Computed values

[RPBE on rescaled r2SCAN geometries] CoSi (space group P213), H_i center, P_H2 = 1 bar, solid solution only, compounds not considered (remark: not checked against measurements): log₁₀ solubility of H (H/host atomic ratio) at 100 °C = -16.9, log₁₀ solubility of H (H/host atomic ratio) at 400 °C = -11.1, log₁₀ solubility of H (H/host atomic ratio) at 800 °C = -8.4
[RPBE on rescaled r2SCAN geometries] CoSi2 (space group Fm-3m), H_i center, P_H2 = 1 bar, solid solution only, compounds not considered (remark: not checked against measurements): log₁₀ solubility of H (H/host atomic ratio) at 100 °C = -16.7, log₁₀ solubility of H (H/host atomic ratio) at 400 °C = -10.5, log₁₀ solubility of H (H/host atomic ratio) at 800 °C = -7.6